Computed values

Mo₅RuAl₂ intermetallic [P-4m2], neutral C in an interstitial position, simulation box of 32 atoms by r2SCAN (remark: doubtful: a label or description may not fit the structure that was computed) → displacement d_max of the most displaced host atom 0.415 Å